When the breaking of the silicon-silicon bond in SiH(SiH3)2-SiH3 (a molecular model of silicon) by the HF2⁻ ion in water (no further explicit solvent waters, etchant at 1 M, direct pathway, no adduct) is calculated with LC-ωPBE-D3(BJ)/SMD//B3LYP-D4 (remark: this method missed its lab check; B3LYP-D4 and ωB97M-V disagree, so the saddle may be misplaced; a lower path may exist; with so few waters the barrier may be far off), the ΔG‡ at 25 °C (maximum rise in G from the reactants or any prior minimum) is 105.4 kJ/mol and the log10 of the per-bond transition state theory rate in s⁻¹ at 25 °C in 1 M etchant is -5.7.